triclinic C7H9NO2S (space group P1, no. 1) was studied in rVV10 (remark: doubtful: the cell isn't fully relaxed), where its softest optical mode frequency at q = 0 (negative if unstable) equals 34.64 cm-1.

Within LDA, tetragonal carbon disulfide (space group P42/mnm, no. 136) is found to have a softest optical mode frequency at q = 0 (negative if unstable) of 51.66 cm-1.

Within LDA, tetragonal LuOs2Ge2 (lutetium osmium germanide) (space group I4/mmm, no. 139) is found to have a softest optical mode frequency at q = 0 (negative if unstable) of 76.03 cm-1.

VZnCd2Sn3 (space group C2/m) was studied in GGA-PBEsol (remark: not the ground state), where its softest optical mode frequency at q = 0 (negative if unstable) equals -65.44 cm-1.

Within GGA-PBEsol, monoclinic Au-In compound Au5In (space group P2/m, no. 10) is found to have a softest optical mode frequency at q = 0 (negative if unstable) of 56.77 cm-1.

Within GGA-PBEsol, monoclinic CsHN2MoO9 (space group P21/c, no. 14) is found to have a softest optical mode frequency at q = 0 (negative if unstable) of 14.02 cm-1, an ε∞ (isotropic average) of 2.441 and a mean long-wavelength refractive index of 1.562.

CaLaAuCd (space group F-43m) was studied in PET-OMAD-S (machine-learned potential), where its softest optical mode frequency at q = 0 (negative if unstable) equals 53.58 cm-1.

Within MACE-MPA-0 (machine-learned potential), BaHfAs2O8 (space group C2/m) is found to have a softest optical mode frequency at q = 0 (negative if unstable) of 11.10 cm-1.

Within PET-OMat-S+D3(BJ) (machine-learned potential), rhombohedral Zn7S2Se2Te3 (space group R3m, no. 160) is found to have a softest optical mode frequency at q = 0 (negative if unstable) of 24.28 cm-1.

monoclinic PbLaFeSnO6 (space group Pc, no. 7) was studied in GGA-PBEsol (remark: not the ground state), where its softest optical mode frequency at q = 0 (negative if unstable) equals 48.38 cm-1.

Within LDA, tetragonal MgLi2SiS4 (space group I-42m, no. 121) is found to have a softest optical mode frequency at q = 0 (negative if unstable) of 102.5 cm-1.

Within PET-OMat-S (machine-learned potential), Rh7Cd (space group Fm-3m) is found to have a softest optical mode frequency at q = 0 (negative if unstable) of 88.78 cm-1.